| Crystal | System | Theory | Remark | Result |
|---|---|---|---|---|
| hydrogenated amorphous silicon, with 10% H (modelled as H12Si108) | reaction Si-Si + H2S → Si-SH + H-Si of one molecule with one Si-Si bond, at one 2.29 Å bond picked as typical, with the attacked Si bonded to 1 H and 3 Si, and the leaving Si to 4 Si at angles of 103°, 113° and 123° to the bond, in the product | r2SCAN+rVV10 | a learned potential made the glass; other bonds change too; the attacked bond doesn't fully break | attacked silicon to leaving silicon distance 2.29 angstrom; distance between the attacked Si and the S of the molecule 2.31 angstrom; S–H distance (S from the molecule, H the transferred atom) 3.15 angstrom; interatomic distance between the departing Si and the migrating H 1.66 angstrom |
| hydrogenated amorphous silicon carbide (a-SiC:H, 42 at.% H, Si40C44H60 cell) | reaction Si-Si + CH3OH → Si-OCH3 + H-Si of one molecule with one Si-Si bond, at one 2.4 Å bond picked for a low transition state and for a low product, with the attacked Si bonded to 3 C and 1 Si, and the leaving Si to 3 C and 1 Si at angles of 96°, 101° and 118° to the bond, with the molecule beside it, before it reacts | r2SCAN+rVV10 | the glass is a bond-switching model | attacked silicon to leaving silicon distance 2.41 angstrom; distance between the attacked Si and the O of the molecule 5.15 angstrom; O–H distance (O from the molecule, H the transferred atom) 0.97 angstrom; interatomic distance between the departing Si and the migrating H 5.41 angstrom |